First-principles data

formula; symmetry; theory; DOS within ~0.2 eV of E_F [states/eV per atom]
CoPtNi2Si4; Pm, No. 6; MS2; 0.268